| Compound | Space group | Theory | (1/ρ)(dρ/dT) at 300 K [% per K] | Electrical resistivity at 77 K [μΩ-cm] | Lowest 8 nm nanowire resistivity among the three axes at 300 K [μΩ-cm] | Current-weighted carrier mean free path ℓ (300 K) [nm] | Drude momentum relaxation time at 300 K [fs] | Electronic heat conductivity λ$_e$ at 300 K by the Wiedemann–Franz–Lorenz law [W/m-K] |
|---|---|---|---|---|---|---|---|---|
| MgPdAu2 | P4/mmm | PBEsol + SOC | 0.35 | 1.3 | 27 | 33 | 33 | 110 |
| CoHf$_2$V$_3$ | R$\bar{3}$m, #166 | PBEsol + SOC | 0.37 | 5.9 | 53 | 4.6 | 15 | 16 |